Computed values

formula  space group  system  measured  functional  remark  CBM effective mass [m_0]
ordered Mg<sub>0.75</sub>Zn<sub>0.25</sub>Se  C2/m, #12  -  -  PBEsol  -  0.26
AlScGaInO<sub>6</sub>  Cm, #8  biaxial ε<sub>∥</sub> = +1.2%, (001) plane  -  PBEsol  -  0.33
BiSrS<sub>2</sub>F  -  sheet  -  LAK  -  0.14
demicheleite-(Br) (bismuth thiobromide)  -  biaxial ε<sub>∥</sub> = +3%, (100) plane  -  PBE+D3  -  0.39
ScGe<sub>2</sub>SbTe<sub>5</sub>  P3m1, #156  -  -  GLLB-SC  -  0.60
In3Ga2AlN6  Cm  -  -  PBEsol  -  0.10
HfSi<sub>2</sub>O<sub>6</sub>  C222, #21  -  -  r2SCAN  -  0.56
Ti<sub>2</sub>ZrPb<sub>3</sub>O<sub>9</sub>  P4mm, #99  biaxial ε<sub>∥</sub> = +1.5%, (001) plane  -  PBE  -  0.93
BiNbC2  R3m  -  -  PBE+D3(BJ)  -  0.46
Ba<sub>3</sub>GeSe<sub>4</sub>  P4/mmm, #123  -  -  r2SCAN  -  0.24
cesium sodium indium chloride  Fm-3m, #225  -  -  PBE  -  0.44
Zn<sub>4</sub>CdMgS<sub>6</sub>  R3m, #160  biaxial ε<sub>∥</sub> = +1%, (11-20) plane  -  LDA  -  0.17
LuYLa<sub>2</sub>O<sub>6</sub>  P3m1, #156  uniaxial strain ∥ [11-20]: +1.5%, transverse dimensions constant  -  revPBE  doubtful  1.84
half-Heusler NiHfSi  -  biaxial ε<sub>∥</sub> = -3%, (001) plane  -  PBEsol  doubtful  0.65
YKS<sub>2</sub>  R-3m, #166  -  -  PBE  -  0.59
Bi2Te3  R-3m  -  electron mass = 0.58 m_e (tetradymite, density-of-states)  PBE+D3(BJ)  doubtful: the gap is so narrow that the bands may be inverted  0.08
Al<sub>2</sub>ScInSe<sub>6</sub>  Cm, #8  -  -  r2SCAN  -  0.26
Ge3Si11  Imm2  at 6 GPa  -  PBEsol  doubtful: the gap is so narrow that the bands may be inverted  0.28
scheelite strontium tungsten oxide  I4<sub>1</sub>/a, #88  -  -  SCAN  -  3.02
ScGa<sub>2</sub>BN<sub>4</sub>  P3m1, #156  with the lattice vectors of Ga<sub>2</sub>AlBN<sub>4</sub>  -  r2SCAN+rVV10  -  0.58
AlBP2  P3m1  +2% biaxial strain in the (0001) plane  -  PBEsol  -  0.40
Sc<sub>2</sub>Ge<sub>2</sub>Te<sub>5</sub>  P-3m1, #164  uniaxial strain ∥ [11-20]: +1%, transverse dimensions constant  -  rev-vdW-DF2  doubtful  0.46
Zn<sub>2</sub>HgS<sub>3</sub>  P3m1, #156  biaxial ε<sub>∥</sub> = +0.5%, (0001) plane  -  r2SCAN  -  0.15
Zn<sub>3</sub>Cd<sub>3</sub>S<sub>5</sub>Se  P3m1, #156  +2% uniaxial deformation along [11-20]  -  PBEsol  -  0.12